- Fe1 Mo2 in #69: PBE longest Fe bond length in the first coordination shell 3.147 Å
- Cu1 Pt3 in #47, uniaxially strained by +1.2% along [001]: PBE atomic volume 14.8 Å3/atom